Calculated properties

crystal, case, theory, remark, result
"hydroxylated α-cristobalite SiO2(101) (single silanols, 4.9 OH/nm²)", "reaction In-O-H* + ZrCl4 → In-O-ZrCl3* + HCl (next cycle's ligand exchange; following O-H* + InMe3 → O-InMe2* + CH4 and then O-InMe2* + H2O → O-InMe(OH)* + CH4 and then O-InMe(OH)* + H2O → O-In(OH)2* + CH4; the grafted In is bonded to one O and one OH of the surface), lateral cell size 1.63 nm²", RPBE//r²SCAN+rVV10, not checked against measurements; the starting surface has a lower form, "adsorption energy before reaction (negative if bound) -0.68 eV; reaction energy (from the separated reactants to the separated products) 0.15 eV; reaction energy (from the separated reactants to the separated products, at the best site found) 0.14 eV; reaction energy (from the separated reactants to the adsorbed products, before desorption) 0.37 eV; desorption energy of the gaseous product -0.22 eV"
clean m-HfO2(-111), "Cl atom (in Cl3Ti; bonded to Ti) of the adsorbed product of the step TiCl3* → TiCl2* + Cl* (earlier: TiCl4 dissociates at its bond to Cl), surface coverage 0.76 nm⁻²", HSE06 ΔSCF on r²SCAN+rVV10 geometries, not checked against measurements; the product may have lower forms, core-level Cl 2p3/2 binding-energy shift (relative to Cl bonded to Ti in gaseous TiCl4) -1.98 eV
adsorbate-free Ir(111), "band of the antisymmetric C-H stretch of CH3 bonded to Al and Ir (the higher in wavenumber of 2 such; one mode per cell) at the reacting site before the step Cl* + AlMe2* → AlMe2Cl (earlier: AlMe2Cl monomer dissociates at its bond to Cl), A_cell = 1.0 nm²", DFT (PBEsol), such values missed their lab check in r2SCAN+rVV10, harmonic wavenumber 2977 cm-1